Simulation summary

compound; case; theory; remark; result
Mo(110) (clean surface); S atom (bonded to H and C, and to 2 Mo of the surface) of intact adsorbed MeSH, coverage 0.89 per nm²; RPBE ΔSCF on r2SCAN+rVV10 geometries; "its lab check passed, but had no case like this; at best metastable, as a reacted form is lower"; core-level S 2p3/2 binding energy (from the Fermi level, calibrated to one measured line) 164.10 eV
gas-phase reaction ZrCp2Me2 + H2O → ZrCp2Me(OH) + CH4; -; ωB97M(2)//PBE0-D3(BJ); "not checked against measurements; the barrier from the reactants' complex may be much higher"; activation enthalpy at 298 K (one step, from separated reactants) 22.7 kJ/mol
the reaction SiH2I2* → SiHI2* + H* on Si-terminated C49-TiSi2(021) (axes a < c < b); -; harmonic transition-state theory on optB88-vdW//rev-vdW-DF2; "the same calculation in rev-vdW-DF2 missed its lab check on barriers; the surface itself rearranges; it probably has a faster way to split; the saddle is mainly another motion than the bond's breaking; further bonds break past the saddle"; log10 of the backward rate constant in s⁻¹ (300 °C, per site at unit coverages) 1.1
zero-bias MIM junction of FE Hf0.5Zr0.5O2(111) (Pca2_1) with Ru(0001) on both sides; 6 cation planes thick, ordered alloy, hcp Ru strained to fit the film, abrupt single-domain model, polarization counted from cubic fluorite, with 1/4 O added for each outermost cation at its top interface, polarized away from the top interface, at the interface that the polarization points toward; r2SCAN+rVV10; not checked against measurements; "areal density of contacts from the film's Hf to the electrode's Ru 13.3 per nm²; shortest length of contacts from the film's Hf to the electrode's Ru 2.98 Å; mean length of contacts from the film's Hf to the electrode's Ru 3.29 Å"
amorphous Si3N4 surface with 4.3 NH2 nm⁻² and 4.3 NH nm⁻²; "reaction [C2H3O2]* + Ru(dmpd)2 → dmpd* + [C2H3O2]Ru(dmpd) (Ru(dmpd)2 = bis(2,4-dimethylpentadienyl)ruthenium) at a full inhibitor layer of acetic acid (bound by AcOH + NH2* → C2H3O2* + NH3; 4.3 per nm²), less one molecule per cell,, 1.16 nm² cell, gas at 10 Pa"; transition-state theory on optB88-vdW//r2SCAN+rVV10; "not checked against measurements; from a constrained structure, not a true saddle; its edge-sharing tetrahedra may be unusually reactive; one patch of a glass that a learned potential made; the slab has a lower form; with estimated vibrations"; log10 of the rate constant of the reaction from the adsorbed state in s⁻¹ (250 °C) -29.8
one added water molecule (whole or as two hydroxyls) in amorphous InGaZnO4 of low density (4.75 g/cm³); at a site beside a void where it rests at charge 0 as two hydroxyls, with O bonded to Zn at 2.01 Å, In at 2.29 Å, In at 2.30 Å, and O bonded to Ga at 1.91 Å, In at 2.35 Å; HISS; "a learned potential made the glass; not checked against measurements, and a related check on crystals missed; one site in one model"; energy as two hydroxyls less that as the whole molecule -0.57 eV
SiClF2* dissociation to SiClF* + F* on Si-terminated PtSi(011) (cell axes ordered b < a < c); -; rev-vdW-DF2; this method missed its lab check; activation barrier from the adsorbed reactant 0.62 eV
HexSH adsorbed on bare Ru(0001); coverage 0.99 per nm², reacted: split into C6H13S (on Ru) and H (on Ru), 1 S-H bond opened; r2SCAN+rVV10; "this method missed its lab check; other products may be lower"; reactive adsorption energy from the gas (negative if exothermic) -3.81 eV